| formula | space group | system | method | remark | result |
|---|---|---|---|---|---|
| β-Si3N4 | - | P_N defect, 3-fold Si-coordinated N site, mean distance 1.74 Å, total magnetic moment 0 μB for q = 0 and 1 μB for q = -1 | DD-r²SCAN | one charge is never the lowest (negative U); the carrier changes its orbital on the way; such barriers missed their lab check, and real ones can be far lower | non-radiative electron-capture barrier by Marcus theory, starting from charge state 0 0.03 eV |
| 4H-SiC | P63mc | interstitial Rh, net spin 1 μB at charge 0 and 0 μB at charge -1 | r²SCAN | the carrier changes its orbital on the way; such barriers missed their lab check, and real ones can be far lower | hole capture barrier from Marcus theory (initial charge state -1) 0.21 eV |
| diamond cubic Si | - | In_Si–Au_Si complex, N↑ − N↓ equivalent to 1 μB at q = +1 and 2 μB at q = 0 | r²SCAN | the spin is unsure; other motions may carry the capture; depends on the cell's size; such barriers missed their lab check, and real ones can be far lower | hole capture barrier from Marcus theory (initial charge state 0) 0.07 eV |
| bixbyite In2O3 | Ia-3 | Li on In's site, on the In site with 6 O neighbours at a mean 2.19 Å, net spin 1 μB at charge -1 and 0 μB at charge -2 | r²SCAN | one charge is never the lowest (negative U); from an extrapolated curve; such barriers missed their lab check, and real ones can be far lower | non-radiative electron-capture barrier by Marcus theory, starting from charge state -1 0.03 eV |